Calculated properties

At the r²SCAN+rVV10 level, Rb3Ho3US8 in R-3m shows an enthalpy of formation of -2.10 eV/atom.
At the HSE06 level, Rb2CuCl7 in I4/mmm shows a calculated min. direct gap of 1.72 eV and a calculated band gap with SOC of 1.70 eV.
According to r²SCAN, La2CoAu in R-3m has an ε_1 at 633 nm of -7.0 and an Im(ε) at 633 nm of 24.
According to r²SCAN, TiRh6Zn5 in Cmmm has a ρ × λ (worst axis) of 15.6 ×10⁻¹⁶ Ω m².
According to r²SCAN, Zr6N in P-31m has a G-modulus of 56.7 GPa, a Young's modulus E of 146 GPa, a Poisson's ratio ν of 0.28, a density ρ of 6.43 g/cc, a bulk modulus B of 112 GPa and a universal anisotropy index A^U of 0.05.
At the r²SCAN level, HgZn(AsO4)(OH) in Pnma shows an effective hole mass along the crystallographic c axis of 2.4 m_e, a hole effective mass along a of 3.4 m_e and a b-axis hole mass m_h,b of 4.5 m_e.
According to r²SCAN+rVV10, Cs3TlTh2Te6 in C2/m has a Cs 5p PDOS per atom integrated over occupied states of 6.0, a centroid of the occupied Cs 5p PDOS (E_VBM = 0) of -8.87 eV, a Tl 6s PDOS per atom integrated over occupied states of 1.9, a centroid of the occupied Tl 6s PDOS (E_VBM = 0) of -4.32 eV, a Tl 6p PDOS per atom integrated over occupied states of 1.1 and a Th 6d PDOS per atom integrated over occupied states of 2.4.
According to r²SCAN, Fe2Rh5Ir5 in P-1 has a free-carrier plasma frequency of 3.08 eV, a r.m.s. Fermi speed of 2.26 ×10⁵ m/s, a ρ_0λ product of 12.8 ×10⁻¹⁶ Ω m², a minimum plasma frequency of 2.64 eV, a highest plasma frequency ω_p in any direction of 3.39 eV and a product of bulk resistivity and mean free path (ρ_0λ) along the optimal axis of 11.0 ×10⁻¹⁶ Ω m².
At the r²SCAN level, ZrTi2Ru in P4/mmm shows an average Zr Bader charge of 0.01 e, an average Ti Bader charge of 0.88 e and an average Ru Bader charge of -1.78 e.
According to r²SCAN, Ca2Ir2O7 in Fd-3m has a Ca 3d contribution to N(E_F) in states per eV per Ca atom of 0.033, an Ir 5d contribution to N(E_F) in states per eV per Ir atom of 1.19 and an O 2p contribution to N(E_F) in states per eV per O atom of 0.33.
According to r²SCAN+rVV10, Ba4PtSBr2 in P2/m has an enthalpy of formation of -1.80 eV/atom.
According to r²SCAN+rVV10, AgTa4S8 in Pm has a bulk modulus B of 64 GPa.
At the r²SCAN level, BaPdO3 in R-3m shows an electron band mass of 1.50 m_e.
According to r²SCAN, Cs2AgGaF6 in Fm-3m has a Ga 4p PDOS per atom integrated over occupied states of 0.6, a centroid of the occupied Ga 4p PDOS (E_VBM = 0) of -4.80 eV, a F 2p PDOS per atom integrated over occupied states of 5.7 and a centroid of the occupied F 2p PDOS (E_VBM = 0) of -3.00 eV.
According to r²SCAN, Ca3ZnAl4 in Pmmn has an imaginary part of the interband dielectric function at 3 eV of 15 and an imaginary part of the interband dielectric function at 5 eV of 4.7.
According to r²SCAN, Ni3TiTe4 in P-43m has a wavelength of the reflectance dip of 540 nm and a reflectance R(λ_dip) of 30 %.
At the r²SCAN+rVV10 level, C8H14N2O9Sr in C2/c shows a single-crystal elastic constant C46 of -1.3 GPa.
At the HSE06 level, AgPdIrO6 in P-31c shows a calculated band gap in one spin channel of 0.89 eV.
According to r²SCAN, Sr3Pt2Zn3 in Cmcm has an imaginary part of the interband dielectric function at 0.5 eV of 63, an imaginary part of the interband dielectric function at 0.75 eV of 46, an imaginary part of the interband dielectric function at 1 eV of 30, an imaginary part of the interband dielectric function at 1.25 eV of 23, an imaginary part of the interband dielectric function at 1.5 eV of 17 and an imaginary part of the interband dielectric function at 2 eV of 12.
According to r²SCAN, MoCr2Ge in P4_2/mmc has a DOS at E_F of 0.60 per eV per atom.
According to r²SCAN+U, Cu2ZnTeO6 in C2/c has an average Cu Bader charge of 1.25 e, an average Zn Bader charge of 1.36 e, an average Te Bader charge of 3.40 e and an average O Bader charge of -1.21 e.
At the r²SCAN level, Ni5Rh6Pt in Cmmm shows a DOS at E_F of 1.12 per eV per atom.
In experiments on GaAs (F-43m), the Young's modulus is 119 GPa (single crystal), the Poisson's ratio is 0.24 and the bulk modulus is 74.9 GPa (300 K). In experiments on GaAs (cubic, F-43m), the density is 5.32 g/cm³ (298 K). In experiments on GaAs (zincblende, F-43m), the shear modulus is 48.8 GPa (isotropic polycrystal average). According to r²SCAN, SC16 GaAs has a G-modulus of 51.6 GPa, a Young's modulus E of 124 GPa, a Poisson's ratio ν of 0.20, a density ρ of 5.70 g/cc, a bulk modulus B of 68.2 GPa and a universal anisotropy index A^U of 0.00.
At the r²SCAN level, LaFeC2 in Cc shows an average La Bader charge of 1.63 e, an average Fe Bader charge of 0.39 e and an average C Bader charge of -1.01 e.